triclinic Cd5HgS6 (P1) by DFT (LDA) (remark: doubtful: it includes the strain energy of another functional's geometry) -> energy of mixing from HgS and CdS in the P3221 structure 4.106 meV/atom
triclinic CdHg2S3 (P1) by HSE06+D3(BJ) (remark: doubtful: it includes the strain energy of another functional's geometry) -> energy of mixing from HgS and CdS in the P3221 structure 12.15 meV/atom